Crystal, Case, Method, Remark, Result
"OH-terminated α-cristobalite SiO2(101), 4.9 single SiOH/nm²", "reaction O-BMe2* + O3 → O-BMe(OOOMe)* (oxidant's insertion; following O-H* + BMe3 → O-BMe2* + CH4; the grafted B is bonded to one O of the surface), periodic surface cell, 1.63 nm²", transition-state theory on HSE06-D3(BJ)//r²SCAN+rVV10, not checked against measurements; a barrierless path may exist; a lower path may exist; one determinant describes ozone poorly; other bonds change too, "log10 k (s⁻¹) for barrier crossing from the adsorbed state, 300 °C 8.7"
"(100) face of germanium in the 2×1 reconstruction, with each dimer passivated by one OH and one H and OH confined to one side of the row", "etch step (*Ge)2(*GeH)Ge(OH) + HF(g) + H2O(g) → (*Ge)(*GeH)GeF(OH) + *GeH + H2O(g) (HF breaking the Ge-Ge back bond, with H2O as the proton's relay), at the Ge that loses its 2.44 Å bond, starting from O at 1.80 Å and Ge at 2.44, 2.45, 2.52 Å, 1.28 nm² surface cell", transition-state theory on r²SCAN+rVV10, this method missed its lab check on barriers; a higher saddle may lie on the way, log₁₀ of the surface reaction rate constant k (s⁻¹) from the adsorbed state at 25 °C -20.5; log₁₀ of the surface reaction rate constant k (s⁻¹) from the adsorbed state at 250 °C -6.3; log₁₀ of the surface reaction rate constant k (s⁻¹) from the adsorbed state at 600 °C 1.4
(0001) surface of β-Si3N4 covered with NH2 (6.0 nm⁻²) and NH (6.0 nm⁻²), "reaction N-H* + SiH3Cl → N-SiH3* + HCl (first ligand exchange), slab area 1.50 nm² per cell", transition-state theory on HSE06-D3(BJ)//r²SCAN+rVV10 with a CCSD(T) cluster correction, r2SCAN+rVV10 missed its lab check on barriers; this method's largest rise lies between other states, lg(k/s⁻¹) from an intermediate at 100 °C 5.5; lg(k/s⁻¹) from an intermediate at 200 °C 7.0; lg(k/s⁻¹) from an intermediate at 300 °C 7.9; lg(k/s⁻¹) from an intermediate at 400 °C 8.6
fluorine-passivated wurtzite ZnO(10-10) with 11.9 fluorine atoms per nm², "ligand transfer F* + AlF(CH3)2 → CH3* + AlF2(CH3), which hands CH3 to a top Zn atom (originally bonded to 4 F and 1 O), 1.34 nm^2 surface supercell", transition-state theory on HSE06-D3(BJ)//r²SCAN+rVV10, "r2SCAN+rVV10 missed its lab check on barriers; a higher saddle may lie on the way; the products lie above the transition state; the surface is metastable, as it has a lower form", "log10 k (k in s⁻¹) at 150 °C, starting from the adsorbed state 4.5; log10 k (k in s⁻¹) at 250 °C, starting from the adsorbed state 5.9; log10 k (k in s⁻¹) at 350 °C, starting from the adsorbed state 6.9"